LDA predicts that Heusler SnPd2Ti in Fm-3m has an electronic density of states near the Fermi level (within about 0.2 eV) of 0.627 states/eV per atom and a ⟨vF⟩ of 3.372 10⁵ m/s.
r²SCAN predicts that WScO4 in Cmmm has an electronic density of states near the Fermi level (within about 0.2 eV) of 0.271 states/eV per atom.
r2SCAN-L gives dihafnium sulfide in P-3m1 an electronic density of states near the Fermi level (within about 0.2 eV) of 0.259 states/eV per atom and a ⟨vF⟩ of 5.073 10⁵ m/s.
PBEsol gives AlInPSb in R3m ((0001)-plane biaxial strain: -3.6%) an electronic density of states near the Fermi level (within about 0.2 eV) of 0.188 states/eV per atom, a ⟨vF⟩ of 4.656 10⁵ m/s, a ΔE vs. the undeformed cell of 22.61 meV/atom and a mean biaxial stress (tension positive) of -3.423 GPa.
r2SCAN+rVV10 predicts that PtLaTe in P-6m2 has an electronic density of states near the Fermi level (within about 0.2 eV) of 0.725 states/eV per atom and a ⟨vF⟩ of 3.663 10⁵ m/s.
optPBE-vdW gives W3Ge5As in C2 (same cell size and shape as Ta3Ge5As) an electronic density of states near the Fermi level (within about 0.2 eV) of 0.436 states/eV per atom.
r²SCAN gives AlNi2Pd in P4/mmm an electronic density of states near the Fermi level (within about 0.2 eV) of 0.607 states/eV per atom, a ⟨vF⟩ of 3.235 10⁵ m/s, a spin polarization P close to the Fermi level of -65.17 % and a largest local spin magnetic moment μ_spin of 0.448 μ_B.
r²SCAN gives ZnW in P2_1/m an electronic density of states near the Fermi level (within about 0.2 eV) of 0.299 states/eV per atom, a Drude ħω_p (rms average over x, y and z) of 4.257 eV and a product of resistivity and electron mean free path, averaged over directions of 17.09 10⁻¹⁶ Ω m².
r²SCAN gives SnInPdBa in R3m an electronic density of states near the Fermi level (within about 0.2 eV) of 0.485 states/eV per atom, a ⟨vF⟩ of 5.576 10⁵ m/s, a Drude ħω_p (rms average over x, y and z) of 4.111 eV, a free-carrier plasma energy in the ab plane of 4.470 eV, a Drude plasma frequency for light polarized along c of 3.276 eV and a product of resistivity and electron mean free path, averaged over directions of 19.36 10⁻¹⁶ Ω m².
r2SCAN+SOC predicts that BaAgSn in P4/nmm has an electronic density of states near the Fermi level (within about 0.2 eV) of 0.647 states/eV per atom.
r²SCAN gives Ga3ZnLu in I4mm (same cell size and shape as LaZnGa3) an electronic density of states near the Fermi level (within about 0.2 eV) of 0.268 states/eV per atom, a Drude ħω_p (rms average over x, y and z) of 4.897 eV, a free-carrier plasma energy in the ab plane of 5.382 eV, a product of resistivity and electron mean free path, averaged over directions of 18.91 10⁻¹⁶ Ω m², a ρ0λ within the basal plane of 16.68 10⁻¹⁶ Ω m² and a ρ0λ along c of 25.80 10⁻¹⁶ Ω m².
AM05 predicts that MnV3Hf2 in R-3m has an electronic density of states near the Fermi level (within about 0.2 eV) of 1.229 states/eV per atom.
HSE06 gives MoCr3Nb2 in R-3m an electronic density of states near the Fermi level (within about 0.2 eV) of 0.576 states/eV per atom.
HISS gives HfTaCN in R3m an electronic density of states near the Fermi level (within about 0.2 eV) of 0.232 states/eV per atom and a ⟨vF⟩ of 9.256 10⁵ m/s.
LDA gives Zn2PdBa in R-3m ((0001)-plane biaxial strain: +1.2%) an electronic density of states near the Fermi level (within about 0.2 eV) of 0.589 states/eV per atom, a ⟨vF⟩ of 5.019 10⁵ m/s, a ΔE vs. the undeformed cell of 3.129 meV/atom and a mean biaxial stress (tension positive) of 1.909 GPa.
r²SCAN predicts that AlW2MoN4 in P3m1 has an electronic density of states near the Fermi level (within about 0.2 eV) of 0.554 states/eV per atom.
HISS gives SnCu2Ni2 in I4mm an electronic density of states near the Fermi level (within about 0.2 eV) of 0.308 states/eV per atom.
LAK predicts that Al4RhCaSi2 in P4/mmm has an electronic density of states near the Fermi level (within about 0.2 eV) of 0.173 states/eV per atom.
LAK predicts that InAuNi2 in P4/mmm (remark: doubtful: the average over energy may be far from the value at the Fermi level itself, and can even change the other way) has an electronic density of states near the Fermi level (within about 0.2 eV) of 0.302 states/eV per atom.
vdW-DF2 predicts that WZn2CuAs4 in I-42m has an electronic density of states near the Fermi level (within about 0.2 eV) of 0.576 states/eV per atom.
r²SCAN predicts that YCoSi in P4/nmm has an electronic density of states near the Fermi level (within about 0.2 eV) of 0.510 states/eV per atom, a spin polarization P close to the Fermi level of 15.57 % and a largest local spin magnetic moment μ_spin of 0.125 μ_B.
r²SCAN gives Ru3Ta5 in Cmmm an electronic density of states near the Fermi level (within about 0.2 eV) of 0.556 states/eV per atom.
HSE06 predicts that AlMo5 in Cmmm has an electronic density of states near the Fermi level (within about 0.2 eV) of 0.751 states/eV per atom, a Hill shear modulus of 87.51 GPa, an E_VRH of 235.4 GPa, a Poisson's ratio νH in the Hill approximation of 0.345, a polycrystalline longitudinal sound velocity of 6.334 km/s and a transverse elastic wave velocity in the polycrystal of 3.081 km/s.
WC predicts that fcc iridium has an electronic density of states near the Fermi level (within about 0.2 eV) of 0.920 states/eV per atom and a ⟨vF⟩ of 7.886 10⁵ m/s.
SG4 gives Al2Ni4ZrY in P-6m2 an electronic density of states near the Fermi level (within about 0.2 eV) of 0.720 states/eV per atom.
LDA predicts that AgNi5 in P4/mmm (same cell size and shape as Pd5Ag) (remark: doubtful: a control may not isolate what it is meant to, or may not be quite as described) has an electronic density of states near the Fermi level (within about 0.2 eV) of 1.795 states/eV per atom, a spin polarization P close to the Fermi level of -77.97 % and a largest local spin magnetic moment μ_spin of 0.710 μ_B.
r2SCAN+SOC gives MoNb in Imma an electronic density of states near the Fermi level (within about 0.2 eV) of 0.579 states/eV per atom and a ⟨vF⟩ of 6.756 10⁵ m/s.
r²SCAN gives Ti3Se in Cmcm (same cell size and shape as Ti3S) an electronic density of states near the Fermi level (within about 0.2 eV) of 0.640 states/eV per atom.
N12 predicts that AuPd in Pmma has an electronic density of states near the Fermi level (within about 0.2 eV) of 0.651 states/eV per atom and a ⟨vF⟩ of 4.082 10⁵ m/s.
r2SCAN+rVV10 predicts that Pt2Mn in Immm (same cell size and shape as VPt2) has an electronic density of states near the Fermi level (within about 0.2 eV) of 0.914 states/eV per atom, a ⟨vF⟩ of 3.924 10⁵ m/s, a spin polarization P close to the Fermi level of 34.09 % and a largest local spin magnetic moment μ_spin of 3.937 μ_B.
HSE06 predicts that BaSrCd2Zn2 in P-3m1 (on the lattice of BaSrAg2Zn2) (remark: doubtful) has an electronic density of states near the Fermi level (within about 0.2 eV) of 0.736 states/eV per atom.
BLYP predicts that HfCo2Si2 in I4/mmm (+3% equibiaxial strain in (100), other strain components zero) has an electronic density of states near the Fermi level (within about 0.2 eV) of 0.626 states/eV per atom, a ΔE vs. the undeformed cell of 28.29 meV/atom and a mean biaxial stress (tension positive) of 10.17 GPa.